Q: What does TASK give for the (100) surface of AlBN2 in P-4m2 (7.0 Å film)?
A: The computed energy band gap is 3.5 eV.